{"formula": "NiPd2In3 intermetallic", "sg": "#156", "xc": "v2-sregTM", "N(E) within ~0.2 eV of E_F [states/eV per atom]": 0.490}
{"formula": "Hf2VPb", "sg": "P4/mmm", "xc": "DFT-r2SCAN", "remark": "doubtful: two programs disagree under PBEsol", "real part of the complex refractive index at 589 nm": 3.202, "extinction coefficient at 589 nm": 2.588}
{"formula": "PdSe2", "sg": "Pa-3", "case": "at 2 GPa", "xc": "DFT-r2SCAN", "N(E) within ~0.4 eV of E_F [states/eV per atom]": 0.535}
{"formula": "B5AlN4As2", "sg": "#146", "xc": "DFT-HSE06", "remark": "doubtful: it includes the strain energy of another functional's geometry", "formation energy [eV per atom]": -0.44}
{"formula": "Sn7SSe5Te", "sg": "#160", "xc": "PET-OMat-S (machine-learned potential)", "volume [Å³ per atom]": 28.0}
{"formula": "scandium nickel telluride (Sc7Ni2Te2)", "sg": "#44", "case": "+3% strain along [100], no Poisson relaxation", "xc": "DFT (LDA)", "N(E) within ~0.4 eV of E_F [states/eV per atom]": 1.029}
{"formula": "KTl2TaSe4", "sg": "I-42m", "xc": "DFT-PBEsol", "hole effective mass m_h* harmonically averaged over directions [m_e]": 0.508, "Voigt–Reuss–Hill shear modulus [GPa]": 5.59, "isotropic Young's modulus in the Voigt–Reuss–Hill (VRH) scheme [GPa]": 15.43, "c11 [GPa]": 53.67, "c12 [GPa]": 9.84}
{"formula": "MoRu4Co3 intermetallic", "sg": "#35", "case": "under an applied pressure of 1.5 GPa", "xc": "DFT-PBEsol", "volume [Å³ per atom]": 12.3}